Task: estimate the r²SCAN result for BaCoRhAsP (C222) (2 + 2 superlattice).
Answer: mean separation ⟨d⟩ between arsenic and its 4 closest neighbors 2.390 Å

Q: What does GGA-PBEsol give for Gd2VAsO8 (Pmma) (2 + 2 superlattice)?
A: The mean separation ⟨d⟩ between arsenic and its 4 closest neighbors is 1.697 Å.

Q: What does HSE give for AgGa3AsPSe2 (Pm) (2 + 2 superlattice)?
A: The mean separation ⟨d⟩ between arsenic and its 4 closest neighbors is 2.441 Å and the mean separation ⟨d⟩ between phosphorus and its 4 closest neighbors is 2.381 Å.

Task: estimate the HSE result for ordered GaAs0.5P0.5 (Pmc2_1) (1 + 1 superlattice).
Answer: mean separation ⟨d⟩ between arsenic and its 4 closest neighbors 2.449 Å

Task: estimate the GGA-PBEsol result for DyAsO4 (I41/amd) (remark: doubtful).
Answer: mean separation ⟨d⟩ between arsenic and its 4 closest neighbors 1.710 Å